Calculated properties

According to hybrid DFT (HSE06), Al2SbAs (P-4m2) (P222 order) has a calculated band-gap energy of 1.39 eV. According to DFT (PBEsol), GeO4Si (P2_1/c, monoclinic) (+0.5% uniaxial strain parallel to [010]) has a calculated band-gap energy of 2.99 eV.